Q: What does HISS give for an O vacancy with added 2 H near the interface of amorphous HfO2 on amorphous SiO2 (model 2) (0.3 Å into the amorphous HfO2 from interface 1) (remark: one site in one model; a metastable level in HSE06; the passivant doesn't stay bonded at the defect; includes a wider rearrangement of the stack; an unsure charge correction; the same calculation in HSE06 missed its lab check)?
A: The (+4/+3) charge transition level above the a-HfO2 VBM is 4.96 eV.

Task: estimate the HSE result for extra O atom at an interstitial site near the amorphous HfO2/amorphous Al2O3 interface (3.1 Å into the amorphous HfO2 from interface 1, bonded to 2 Hf + 1 O at charge +2, bonded to 3 Hf at charge -2) (remark: one site in one model; includes a wider rearrangement of the stack; the defect moves or rebonds away from this site; not converged with the cell's size; this method missed its lab check).
Answer: (0/-2) charge transition level above the a-HfO2 VBM 1.50 eV, (0/-2) charge transition level below the CBM of amorphous HfO2 4.05 eV, (0/-2) charge transition level above the a-Al2O3 VBM 1.67 eV and (0/-2) charge transition level below the CBM of amorphous Al2O3 3.77 eV